Calculated properties

| Compound | Theory | Remark | Log10 of the desorption rate constant in s⁻¹ (200 °C) | Log10 of the desorption rate constant in s⁻¹ (300 °C) | Log10 of the desorption rate constant in s⁻¹ (400 °C) |
|---|---|---|---|---|---|
| Mo(N(CH3)2)4 adsorbed on Si-terminated tetragonal MoSi2(112) | detailed balance with unit sticking on optB88-vdW//rev-vdW-DF2 | the same calculation in rev-vdW-DF2 missed its lab check on binding energies; some starts fell apart, so it may be short-lived | 1.1 | 4.3 | 6.5 |
| HCl adsorbed on the Mo/N-terminated (001) surface of β-Mo₂N | detailed balance with unit sticking on rev-vdW-DF2 | this method missed its lab check on binding energies; some starts fell apart, so it may be short-lived | 9.8 | 10.5 | 10.9 |